AlZr6N (R-3) / r²SCAN / resistivity at 300 K: 84 μΩ cm
B8As7P (P3m1) / GGA-PBEsol / electron effective mass: 0.31 m_e
GaAl3Mg4As4O4 (P1) / GGA-PBEsol (remark: doubtful) / static dielectric constant: 13
CuGaO2 (C2/m) / HSE / calculated band gap: 2.4 eV [experimental value: CuGaO2 (phase not stated): optical gap 3.6 eV (direct absorption edge, at F and L points)]
Sc2TiN2 (Immm), on the lattice of Sc2ZrN2 / r²SCAN / electron-phonon coupling constant λ: 0.567 / electrons' mean free path at 300 K: 2.864 nm
YInSc2N4 (Cmmm) / GGA-PBEsol (remark: doubtful) / mean electronic relative permittivity: 10.23 / long-wavelength refractive index (mean over directions): 3.199
Sr2BaS3 (Immm) / BLYP / volume: 33 Å³/atom
TaCoSi (F-43m) / HSE (remark: without LO-TO splitting) / highest zone-center phonon: 348 cm-1
SnBe2GeP4 (I-4), -1.5% equibiaxial strain in (001), other strain components zero / HSE (remark: without LO-TO splitting) / highest zone-center phonon: 641 cm-1
Cu4Ca2Te3Se (Cm), at 1.5 GPa / DD-r2SCANH / calculated band gap: 1.7 eV
RhZr2Mg (P4mm) / GGA-PBEsol / volume: 19 Å³/atom
GaB4As3PSb (P1) / r²SCAN / calculated band gap: 1.1 eV
AlIn2GaN4 (Cmmm) / HSE / calculated band gap: 1.8 eV
wurtzite ZnO (P63mc), -2.25% biaxial strain in the (10-10) plane, other dimensions held / r²SCAN / calculated band gap: 1.3 eV [experimental value: unstrained ZnO (P63mc): band gap 3.35 eV (300 K)]
RbLi2ScSb2 (P-3m1) / LDA / formation energy: -0.8 eV/atom
YPt2Cu (P4/mmm) / AM05 / formation energy: -0.8 eV/atom
ThNa2Br3Cl3 (P31m) / LDA (remark: doubtful) / hole mass (harmonic mean over directions): 2.036 m_e
ZnIn (Pmmn), with the lattice vectors of InSn / HSE / calculated band gap: 0.0 eV
SnCdLi2Br6 (R3) / GGA-PBEsol (remark: without LO-TO splitting) / highest zone-center phonon: 241 cm-1
SnZnP2 (P-4m2) / LDA / calculated smallest direct gap: 0.403 eV [experimental value: SnZnP2 (I-42d): band gap 1.66 eV]
Pt2Pb3Se2Te3 (R3m) / r²SCAN / lowest optical phonon at the zone centre (negative if imaginary): 28.86 cm⁻¹
Ca3MgO4 (Pmmm) / GGA-PBEsol / formation energy: -2.9 eV/atom
GaZn2CuTe4 (I-42m) / HSE / lattice constant a: 6.107 Å / lattice constant c: 12.15 Å / density: 5.674 g/cm³ / mean distance to the nearest neighbour: 2.623 Å / shortest distance from Ga to its first shell of neighbours: 2.642 Å / longest distance from Ga to its first shell of neighbours: 2.642 Å
AlLiS2O8 (C2/m) / r2SCAN+D3(BJ) / static dielectric constant: 9